First-principles data

monoclinic ordered SnS0.875Se0.125 [P2/m] | r2SCAN meta-GGA | mean distance from the Sn site to its 6 nearest neighbours: 2.917 Å